Calculated properties

In3Al2P3As2 (R3m)
functional: HSE06
computed energy band gap: 1.46 eV

MnCu3Zn4 (P4/mmm), +1.5% biaxial strain parallel to (100)
functional: PBEsol
computed energy band gap: 0.00 eV

AuSi4Sb2 (C2/m), +2% biaxial strain parallel to (001)
functional: HISS
computed energy band gap: 0.00 eV

InAlB2P4 (I-42m)
functional: B1WC
computed energy band gap: 1.32 eV

C2Cl4N3P (Cmcm), pressurized to 1.5 GPa
functional: HSE06+D3
computed energy band gap: 4.78 eV

LiKPb2Cl6 (R3), at the lattice parameters of LiAgPb2Cl6
functional: HSE06
computed energy band gap: 4.40 eV

LaNiAl (C2/m), +2.25% shear deformation between [010] and [100]
functional: r²SCAN
computed energy band gap: 0.00 eV
expt.: unstrained LaNiAl (phase not stated): band gap 0 eV (a metal, no gap)

Mg4ZrAg5 (P4/mmm), -1% biaxial strain in the (110) plane
functional: LDA
computed energy band gap: 0.00 eV

ordered Ga0.875Al0.125N (Cm), pressurized to 2 GPa
functional: LDA
computed energy band gap: 2.35 eV

BaCaTi2O6 (Cm)
functional: TPSS
computed energy band gap: 2.30 eV

LaBiO3 (P-3m1), on the lattice of YBiO3
functional: rSCAN
computed energy band gap: 2.88 eV

aluminum niobate (Cmcm), at the lattice parameters of AlVO4
functional: HSE06
computed energy band gap: 5.10 eV

LiBa2O6I (Fm-3m)
functional: BEEF-vdW
computed energy band gap: 2.12 eV

CS2 (Pbcn)
functional: r2SCAN+D3(BJ)
computed energy band gap: 3.08 eV

europium oxyiodide (P4/nmm)
functional: HSE06+D3(BJ)
remark: doubtful
computed energy band gap: 1.17 eV

MnFe5Pt2 (Pmmm)
functional: vdW-DF2
remark: doubtful: it relaxed to a cell whose proportions differ from the given one's by over 8%
computed energy band gap: 0.00 eV